Computed values

According to PW91, ordered In0.75Ga0.25Se [I-42m, #121] has a volume per atom of 28.4 Å³/atom.